Calculations on Au_{Co} (next to 5 Hf and 2 Zr) in ordered Hf1.5Zr0.5Co (Pmc2_1) (1 in 8) with optB88-vdW yield a density of states within about 0.4 eV of the Fermi level of 0.774 states/eV per atom.

With HSE, we obtain for CuGeAsS (R3m) a density of states within about 0.4 eV of the Fermi level of 0.017 states/eV per atom.

Calculations on a neutral Sb vacancy in TiSbTe (C2/m) (30-atom cell) with r²SCAN yield a density of states within about 0.4 eV of the Fermi level of 0.395 states/eV per atom.

Calculations on HfIrGe (Pnma) with r²SCAN yield a density of states within about 0.4 eV of the Fermi level of 0.507 states/eV per atom.

With rev-vdW-DF2, we obtain for Al_{Cu} in Cu3Sn (P6_3/mmc) (1 in 18) a density of states within about 0.4 eV of the Fermi level of 0.245 states/eV per atom.

Calculations on TiHf2TaSe8 (P2/m) with DFT-LDA yield a density of states within about 0.4 eV of the Fermi level of 0.379 states/eV per atom.

With LDA+U, we obtain for Sb_{Bi} in NiPtBi2O8 (P2/m) (1 in 4) a density of states within about 0.4 eV of the Fermi level of 0.221 states/eV per atom, a spin polarisation near the Fermi level of -7.18 %, a net spin moment of the cell of 4.003 μB and a largest spin moment on one atom of 1.753 μB.

Calculations on Bi_{S} (next to 1 Co and 3 Ni) in FeCoNi4S8 (I-4m2) (1 in 16) with GGA-PBEsol yield a density of states within about 0.4 eV of the Fermi level of 0.538 states/eV per atom.